With r2SCAN, we obtain for a random alloy of ZnAl1.25Ga0.75O4 [Fd-3m] a mean nearest neighbour distances (Al–O) of 1.92 Å and a mean nearest neighbour distances (Ga–O) of 1.98 Å.
With r2SCAN+U, we obtain for a random alloy of Ni1.5Fe0.5GeO4 [Fd-3m] a mean nearest neighbour distances (Ni–O) of 2.07 Å and a mean nearest neighbour distances (Fe–O) of 2.11 Å.
With r2SCAN, we obtain for a random solid solution of Al0.633Ru0.367P [No. 216] a mean nearest neighbour distances (Al–P) of 2.37 Å and a mean nearest neighbour distances (Ru–P) of 2.27 Å.
Calculations on a random solid solution of Ba1.875Sr1.125GeO [No. 62] with r2SCAN+rVV10 yield a mean nearest neighbour distances (Ba–O) of 2.71 Å and a mean nearest neighbour distances (Sr–O) of 2.59 Å.
Calculations on a random solid solution of CuAl0.375Ga0.625Se2 [No. 122] with r2SCAN yield a mean nearest neighbour distances (Al–Se) of 2.41 Å and a mean nearest neighbour distances (Ga–Se) of 2.43 Å.
Calculations on a random solid solution of Hg0.733V0.267Se [No. 216] with r2SCAN+rVV10 yield a mean nearest neighbour distances (Hg–Se) of 2.68 Å and a mean nearest neighbour distances (V–Se) of 2.49 Å.
With r2SCAN, we obtain for a random alloy of Co1.5Fe0.5MnAl [Fm-3m] a mean nearest neighbour distances (Co–Mn) of 2.47 Å, a mean nearest neighbour distances (Co–Al) of 2.48 Å, a mean nearest neighbour distances (Fe–Mn) of 2.56 Å and a mean nearest neighbour distances (Fe–Al) of 2.55 Å.
With r2SCAN, we obtain for a random solid solution of Sc0.108Y0.892N [No. 225] a mean nearest neighbour distances (Sc–N) of 2.37 Å and a mean nearest neighbour distances (Y–N) of 2.44 Å.
With r2SCAN, we obtain for a random solid solution of Cu2Cd0.25Zn0.75GeSe4 [No. 121] a mean nearest neighbour distances (Cd–Se) of 2.65 Å and a mean nearest neighbour distances (Zn–Se) of 2.48 Å.
With r2SCAN+rVV10, we obtain for a random solid solution of AgGa(Te0.625S0.375)2 [No. 122] a mean nearest neighbour distances (Ag–Te) of 2.78 Å, a mean nearest neighbour distances (Ag–S) of 2.56 Å, a mean nearest neighbour distances (Ga–Te) of 2.61 Å and a mean nearest neighbour distances (Ga–S) of 2.32 Å.
Calculations on a random solid solution of Ni0.125Mg0.875WO4 [No. 13] with r2SCAN+U yield a mean nearest neighbour distances (Ni–O) of 2.08 Å and a mean nearest neighbour distances (Mg–O) of 2.09 Å.
With r2SCAN, we obtain for a random solid solution of CuIn0.733Rh0.267O2 [No. 166] a mean nearest neighbour distances (In–O) of 2.18 Å and a mean nearest neighbour distances (Rh–O) of 2.07 Å.
With r2SCAN+rVV10, we obtain for a random solid solution of W(S0.872O0.128)2 [No. 160] a mean nearest neighbour distances (W–S) of 2.40 Å and a mean nearest neighbour distances (W–O) of 2.06 Å.
Calculations on a random solid solution of Pb0.25Rh0.75O2 [No. 136] with r2SCAN yield a mean nearest neighbour distances (Pb–O) of 2.14 Å and a mean nearest neighbour distances (Rh–O) of 1.98 Å.
Calculations on a random solid solution of (Ti0.25V0.75)2GaC [No. 194] with r2SCAN yield a mean nearest neighbour distances (Ti–C) of 2.09 Å and a mean nearest neighbour distances (V–C) of 2.02 Å.
With r2SCAN+rVV10, we obtain for a random solid solution of W0.625Cr0.375Te2 [No. 194] a mean nearest neighbour distances (W–Te) of 2.73 Å and a mean nearest neighbour distances (Cr–Te) of 2.69 Å.